Computed values

## K$_2$Se$_5$ (space group C2/m), at a pressure of 2 GPa
LDA results
m$_h$* (harmonic average over directions): 0.385 m0

## Sr2CrSbO6 (space group C2/m), spins parallel
LDA results
total magnetic moment per atom: 0.30 μB/atom

## K$_2$Ta$_2$Se$_3$S (space group P3m1)
GGA-PBEsol results
elastic stiffness coefficient c$_{13}$: 34.45 GPa
elastic stiffness coefficient c$_{33}$: 140.6 GPa
elastic stiffness coefficient c$_{44}$: 41.42 GPa
Poisson's ratio (Voigt–Reuss–Hill average): 0.234
longitudinal wave speed c$_L$ in a polycrystal: 4.346 km/s
polycrystalline transverse sound velocity: 2.563 km/s

## GdScSi (space group I4/mmm), ε$_{biax}$ = +4.5% in the (001) plane
MGGAC results
calculated band gap E$_g$: 0.00 eV

## K$_2$BaTa$_2$O$_7$ (space group I4/mmm)
GGA-PBEsol results
ΔE$_f$: -2.83 eV/atom

## TlYbF$_3$ (space group Pm$\bar{3}$m)
HLE17 results
remark: 4f levels left out
calculated band gap E$_g$: 5.84 eV

## C$_6$H$_{10}$S$_6$ (space group C2), at a pressure of 6 GPa
rVV10 results
calculated E$_g$^dir: 1.281 eV

## Sr$_3$As$_2$ (space group Fdd2)
PET-OMat-S (machine-learned potential) results
remark: without LO-TO splitting
maximum zone-center phonon frequency (no LO-TO splitting): 164 1/cm

## MgNi$_2$Al (space group Fm$\bar{3}$m)
HSE results
calculated band gap E$_g$: 0.00 eV

## C2H7ClN4O4Se (space group P-1)
HSE06+D3 results
density: 2.108 g/cm³
mean nearest-neighbour (NN) spacing: 1.197 Å
a: 5.753 Å
cell parameter along the b axis: 8.454 Å
c-axis length: 9.441 Å
average Se-site bond length (first coordination sphere): 1.834 Å

## CaInSn (space group P6$_3$/mmc)
SG4 results
density of states within about 0.2 eV of the Fermi energy: 0.365 states/eV per atom

## Sr$_2$AsCl (space group R$\bar{3}$m)
SevenNet-l3i5 (machine-learned potential) results
mean atomic volume: 31.9 A^3/atom

## BeP$_2$ (space group P2$_1$/c), +1% equibiaxial strain in (010), other strain components zero
DSH results
calculated band gap E$_g$: 1.85 eV

## metacinnabar (HgS)
LDA+SOC results
remark: doubtful: it includes the strain energy of another functional's geometry
structural energy difference relative to the P3221 form: -23.91 meV per atom

## VWMnGe (space group F-43m)
MACE-MPA-0 (machine-learned potential) results
remark: not the ground state; without LO-TO splitting
maximum zone-center phonon frequency (no LO-TO splitting): 203 1/cm

## V$_2$B (space group I4/mcm), at a pressure of 10 GPa
OFR2 results
density of states within about 0.2 eV of the Fermi energy: 0.568 states/eV per atom